Simulation summary

Q: What does PBEsol on rescaled r²SCAN geometries give for brittle cleavage along a (100) sheet of Ir solutes occupying Mo lattice sites in molybdenum (space group Im-3m) (1 Ir per 4 primitive in-plane unit cells (planar density 2.52 × 10¹⁴ cm⁻²), electrically neutral cell, fracture plane between layers initially 1.58 Å apart) (remark: not checked against measurements; may be of another magnetic state)?
A: The change in unrelaxed cleavage energy per Ir atom with respect to the pristine crystal is -1.38 eV, the maximum traction under rigid separation (estimated at the r2SCAN peak-traction opening) is 39.7 GPa and the relative change in peak traction compared with the pure crystal, estimated at the r2SCAN peak opening is -6.0 %.